Calculated properties

compound  case  method  remark  result
α-cristobalite SiO2(101) with 4.9 single silanols per nm²  reaction O-H* + VOCl3 → O-VCl3(OH)* (addition across a double bond), 1.63 nm² cell  RPBE//r²SCAN+rVV10  not checked against measurements  adsorption energy before reaction (negative if bound) 0.44 eV; reaction energy (from the separated reactants to the product) 0.91 eV
otherwise hydrogen-covered silicon (001)-(2×1) surface with SB steps in the rebonded configuration  reaction SiH2Cl2(g) → SiH2Cl* + Cl* (dissociative adsorption) at two neighbouring rebonded atoms at a step's foot (bare Si and bare Si), surface cell area 4.73 nm²  rev-vdW-DF2//r²SCAN+rVV10  not checked against measurements  adsorption energy before reaction (negative if bound) -0.38 eV; reaction energy (from the separated reactants to the product) -2.57 eV
β-phase Si3N4(0001) at coverages of 6.0 NH2 nm⁻² and 6.0 NH nm⁻²  reaction B-N-H* + Ti(NMe2)4 → B-N-Ti(NMe2)3* + HNMe2 (next cycle's ligand exchange; following N-H* + BCl3 → N-BCl2* + HCl and then N-BCl2* + NH3 → N-BCl(NH2)* + HCl and then N-BCl(NH2)* + NH3 → N-B(NH2)2* + HCl; the grafted B is bonded to one NH of the surface), 1.50 nm² surface cell  r²SCAN+rVV10  not checked against measurements  adsorption energy before reaction (negative if bound) -0.77 eV; reaction energy (from the separated reactants to the separated products) -0.51 eV; reaction energy (from the separated reactants to the adsorbed products, before desorption) -0.97 eV; desorption energy of the gaseous product 0.47 eV